Relaxed structures from a DFT study of the aqueous cleavage of the Ge-Si bond of GeH(SiH3)(OH)-SiH3 (a cluster model of SiGe) by HF with H3O⁺; 3 further explicit waters, its parts already together

They can include metastable forms and fragments. Learned potentials proposed many of the starting structures.

The reactants' complex (1 F, 1 Ge, 18 H, 5 O and 2 Si atoms, charge +1, singlet), relaxed in B3LYP-D4 in a continuum of water:
27
pbc="F F F"
O 0.359 1.309 0.306
Ge -0.914 0.458 1.406
Si -1.324 -1.601 0.249
Si -2.76 1.986 1.539
F 0.111 -0.153 -3.545
O 2.418 -0.183 -0.097
O -0.598 1.697 -2.183
O 1.888 -1.63 -2.131
O 2.373 -1.607 2.061
H 0.648 2.162 0.672
H -0.181 0.261 2.75
H -0.09 -2.42 0.189
H -1.798 -1.302 -1.124
H -2.378 -2.336 0.992
H -2.293 3.294 2.064
H -3.795 1.421 2.44
H -3.325 2.168 0.178
H -0.211 0.632 -2.96
H 2.442 -0.762 0.743
H 1.627 0.454 0.03
H 2.202 -0.788 -0.908
H -1.564 1.718 -2.093
H -0.245 1.586 -1.259
H 1.222 -1.148 -2.673
H 1.452 -2.454 -1.863
H 1.6 -1.311 2.573
H 3.134 -1.452 2.645

The products' complex (1 F, 1 Ge, 18 H, 5 O and 2 Si atoms, charge +1, singlet), relaxed in B3LYP-D4 in a continuum of water:
27
pbc="F F F"
O 0.163 -2.023 -0.526
Ge 1.643 -1.097 -0.953
Si 1.423 0.2 -2.963
Si 0.37 3.039 0.016
F 1.761 0.124 0.413
O 0.137 -0.256 2.487
O -2.09 0.594 1.655
O -0.087 -2.741 2.071
O -2.072 -0.459 -0.879
H 0.033 -2.642 1.09
H 2.811 -2.042 -0.653
H 0.005 0.605 -3.089
H 2.314 1.377 -2.85
H 1.829 -0.669 -4.092
H -0.348 1.966 -0.709
H 0.438 2.721 1.462
H -0.362 4.319 -0.167
H -0.666 -1.511 -0.7
H -0.79 0.114 2.174
H 0.066 -1.293 2.425
H -1.879 0.236 -1.531
H -2.176 0.225 0.74
H -2.829 0.22 2.16
H 1.739 3.183 -0.533
H 0.655 -3.287 2.377
H -2.875 -0.897 -1.206
H 0.787 -0.01 1.78

An intermediate (1 F, 1 Ge, 18 H, 5 O and 2 Si atoms, charge +1, singlet), relaxed in B3LYP-D4 in a continuum of water:
27
pbc="F F F"
O -0.221 -2.477 -0.733
Ge 0.458 -0.474 -0.933
Si -1.704 0.561 -0.958
Si 1.695 -0.97 -2.921
F -1.735 -0.304 2.538
O 1.416 1.597 -0.976
O -1.5 -2.807 1.507
O 0.622 2.963 1.221
O 0.388 0.794 2.848
H -0.802 -2.801 -1.443
H 1.175 -0.625 0.411
H -2.756 -0.448 -0.691
H -1.912 1.151 -2.305
H -1.751 1.639 0.058
H 3.081 -1.352 -2.555
H 1.039 -2.09 -3.638
H 1.72 0.236 -3.784
H -0.832 0.17 2.654
H -0.715 -2.641 0.139
H 1.237 2.145 -1.758
H 1.165 2.154 -0.192
H -1.015 -3.349 2.149
H -1.584 -1.921 1.923
H -0.234 3.394 1.064
H 1.206 3.664 1.554
H 0.47 1.596 2.27
H 1.091 0.193 2.552

An intermediate (1 F, 1 Ge, 18 H, 5 O and 2 Si atoms, charge +1, singlet), relaxed in B3LYP-D4 in a continuum of water:
27
pbc="F F F"
O 0.238 0.01 2.583
Ge -0.839 -0.851 0.643
Si -2.092 -2.173 2.194
Si -1.437 1.413 0.151
F -1.576 -1.646 -0.983
O 2.313 1.452 1.674
O 1.057 0.852 -2.817
O -0.664 -0.877 -3.178
O 2.727 0.193 -0.784
H -0.29 0.557 3.185
H 0.593 -1.305 0.335
H -3.235 -2.817 1.5
H -2.602 -1.298 3.279
H -1.217 -3.22 2.78
H -0.218 2.218 -0.108
H -2.318 1.454 -1.044
H -2.158 1.982 1.317
H 2.484 1.066 0.784
H 2.57 -0.743 -0.572
H 2.037 2.366 1.5
H 0.68 1.723 -2.616
H 0.071 -0.102 -2.998
H 1.66 0.629 -2.058
H -1.056 -1.193 -2.289
H -1.391 -0.5 -3.705
H 1.011 0.578 2.304
H 3.653 0.233 -1.075

The products' complex (1 F, 1 Ge, 18 H, 5 O and 2 Si atoms, charge +1, singlet), relaxed in B3LYP-D4 in a continuum of water:
27
pbc="F F F"
O 1.031 1.392 -0.081
Ge -0.205 2.624 0.562
Si -2.164 2.696 -0.827
Si -2.019 -1.463 0.374
F 0.716 4.126 0.237
O 1.234 -2.667 -1.381
O 2.31 0.041 1.556
O 0.532 0.005 -2.192
O 1.619 -2.571 1.442
H 0.818 0.86 -0.926
H -0.129 2.438 2.078
H -1.701 2.673 -2.231
H -2.856 3.96 -0.49
H -2.993 1.516 -0.499
H -3.4 -1.243 0.87
H -1.992 -1.294 -1.099
H -1.577 -2.832 0.732
H 1.013 -1.753 -1.646
H -0.407 -0.004 -2.441
H 1.349 -2.628 -0.41
H -1.111 -0.469 0.998
H 2.035 -0.914 1.565
H 2.154 0.371 2.455
H 1.004 0.334 -2.975
H 1.564 0.793 0.628
H 2.333 -3.158 1.739
H 0.843 -2.836 1.962

The reactants' complex (1 F, 1 Ge, 18 H, 5 O and 2 Si atoms, charge +1, singlet), relaxed in B3LYP-D4 in a continuum of water:
27
pbc="F F F"
O 0.761 0.918 1.035
Ge -1.126 1.302 1.097
Si -2.073 0.136 -0.778
Si -1.708 0.586 3.312
F 0.362 3.341 -2.203
O 1.4 -0.759 -2.64
O 1.317 -1.509 1.515
O 1.743 1.474 -1.307
O 0.711 -2.755 -0.841
H 1.195 1.16 0.149
H -1.078 2.828 0.918
H -1.408 0.576 -2.027
H -3.521 0.458 -0.828
H -1.887 -1.322 -0.583
H -3.154 0.85 3.508
H -1.431 -0.866 3.431
H -0.905 1.344 4.303
H 1.627 0.623 -1.84
H 0.914 2.602 -1.861
H 1.133 -1.484 -2.026
H 0.665 -0.675 -3.267
H 1.078 -2.026 0.705
H 0.744 -1.847 2.221
H 2.692 1.684 -1.321
H 1 -0.072 1.236
H 1.18 -3.59 -1.001
H -0.232 -2.978 -0.907
